First-principles data

| formula | space group | system | method | remark | surface energy [J/m²] |
|---|---|---|---|---|---|
| HfN (hafnium(III) nitride) | P63/mmc, #194 | (10-10)-oriented surface, 10.8 Å thick | r2SCAN | doubtful: it includes the strain energy of another functional's geometry | 2.29 |